DFT results

Q: What does RPBE//rev-vdW-DF2 give for H₂O₂ decomposition (H₂O₂* → 2 OH*) on Rh(111) predosed with 1.9 EtCp per nm² (supercell area of 1.57 nm²) (remark: any barrier to entering the layer is left out)?
A: The energy of the transition state relative to the gas-phase reactant is 0.08 eV.

Q: What does optB88-vdW//rev-vdW-DF2 give for the reaction chd* → cyclo[CH2CHCHCHCHCH]* + H* on Ru(0001) precovered with 1.3 cod per nm² (1.59 nm² cell, chd: 1,3-cyclohexadiene, cod: 1,5-cyclooctadiene) (remark: the same calculation in rev-vdW-DF2 missed its lab check on clean surfaces' barriers; any barrier to entering the layer is left out)?
A: The energy of the transition state relative to the gas-phase reactant is -1.87 eV.

Task: estimate the r2SCAN+rVV10//rev-vdW-DF2 result for the reaction Ir(MeCp)(cod)* → Ir(cod)* + (MeCp)* on Ir(111) precovered with 1.2 (MeCp) per nm² (1.61 nm² cell, cod: 1,5-cyclooctadiene) (remark: the same calculation in rev-vdW-DF2 missed its lab check on clean surfaces' barriers; the path may rise further; any barrier to entering the layer is left out; only an estimate, as no saddle converged).
Answer: energy of the transition state relative to the gas-phase reactant -0.11 eV

Task: estimate the r2SCAN+rVV10//rev-vdW-DF2 result for *CH₃CH₂I → *C₂H₅ + *I on Mo(110) predosed with fluorine to 10.7 atoms nm⁻² (supercell area of 1.12 nm²) (remark: the same calculation in rev-vdW-DF2 missed its lab check on clean surfaces' barriers; the layer has a lower arrangement that the search missed; the layer rearranges into a higher form than its reference, and a lower one may exist; any barrier to entering the layer is left out; further bonds break past the saddle).
Answer: energy of the transition state relative to the gas-phase reactant -0.92 eV